{"compound": "4H-SiC", "space_group": "P63mc", "system": "In on C's site, 4H polytype, hexagonal (h) C site, charge +2, 3 unpaired electrons", "method": "r²SCAN", "In self-force constant along the softest principal axis [eV/Å²]": 17.5, "intermediate principal value of the onsite force-constant tensor Φ_ii of the indium atom [eV/Å²]": 17.6, "on-site force constant of In along the stiffest direction [eV/Å²]": 17.6}
{"compound": "ZnInGaO4 (IGZO)", "space_group": "No. 160", "system": "modeled as an ordered crystal", "method": "PBEsol", "In self-force constant along the softest principal axis [eV/Å²]": 9.6, "intermediate principal value of the onsite force-constant tensor Φ_ii of the indium atom [eV/Å²]": 18.4, "on-site force constant of In along the stiffest direction [eV/Å²]": 18.4}